Computed values

When Cs2Hg6S7 (P42nm) is measured, the density is 6.94 g/cm³ (tetragonal). According to r2SCAN+rVV10, Cs2Hg6S7 (space group P42nm, No. 102) has a density of 6.62 g cm⁻³, an energy above the convex hull of competing phases of 74 meV/atom and a cohesive energy E_c of 2.31 eV atom⁻¹.